- NaCu2LaSb2 (P-3m1): PBEsol+D3(BJ) (remark: doubtful: it includes the strain energy of another functional's geometry) formation enthalpy -0.50 eV atom⁻¹
- Pb3GeO5 (P-43m): MACE-MPA-0 (machine-learned potential) formation enthalpy -1.39 eV atom⁻¹
- Ti2Co2Al (Immm): LDA formation enthalpy -0.51 eV atom⁻¹
- MgY3Sn2 (P4/mmm): r²SCAN+rVV10 (remark: doubtful: it includes the strain energy of another functional's geometry) formation enthalpy -0.55 eV atom⁻¹
- HfCr3Al2C2 (P3m1): SCAN (remark: doubtful: it includes the strain energy of another functional's geometry) formation enthalpy -0.16 eV atom⁻¹
- NbAu6Ag (C2/m): r²SCAN formation enthalpy -0.05 eV atom⁻¹
- Pt3Ni4Sn (C2/m): PET-OMat-S (machine-learned potential) formation enthalpy -0.17 eV atom⁻¹
- SrAl2ZrO6 (R32): HSE06 formation enthalpy -3.11 eV atom⁻¹
- LiZrIrSn (F-43m): BLYP formation enthalpy -0.72 eV atom⁻¹
- CuCrCl3Br (P1): PBEsol (remark: not the ground state) formation enthalpy -0.70 eV atom⁻¹
- BaAgAsS4 (I-4): r²SCAN formation enthalpy -0.78 eV atom⁻¹
- PbCrF4 (C2/m): r²SCAN formation enthalpy -2.64 eV atom⁻¹
- Ti4PAsSb2 (P2/m): r²SCAN-L (remark: doubtful: it includes the strain energy of another functional's geometry) formation enthalpy -0.75 eV atom⁻¹
- W3VMn8 (P3m1): MACE-MPA-0 (machine-learned potential) formation enthalpy -0.16 eV atom⁻¹
- PuGa (I4/mmm): PBEsol formation enthalpy -0.52 eV atom⁻¹
- MoCo3Pt4 (I4/mmm): vdW-DF (remark: doubtful: it includes the strain energy of another functional's geometry) formation enthalpy -0.09 eV atom⁻¹
- SrPb2Te2Se (Immm): PET-OMat-S (machine-learned potential) formation enthalpy -0.91 eV atom⁻¹
- CaZn (P4/mmm): r²SCAN formation enthalpy -0.22 eV atom⁻¹
- Ti5WRu4 (P4/mmm): r²SCAN (remark: doubtful: it includes the strain energy of another functional's geometry) formation enthalpy -0.66 eV atom⁻¹
- Ba2OsP2 (I4/mmm): r²SCAN (remark: doubtful: it includes the strain energy of another functional's geometry) formation enthalpy -0.47 eV atom⁻¹
- Ba2Mg6Si2Ge (Imm2): HSE06 (remark: doubtful: it includes the strain energy of another functional's geometry) formation enthalpy -0.30 eV atom⁻¹
- Co6PtGe4 (P3m1): BEEF-vdW (remark: doubtful: it includes the strain energy of another functional's geometry) formation enthalpy -0.03 eV atom⁻¹
- Zn6SnSSe6 (R3m): PBEsol formation enthalpy -0.41 eV atom⁻¹
- Au2Ga (Fm-3m): OFR2 formation enthalpy -0.11 eV atom⁻¹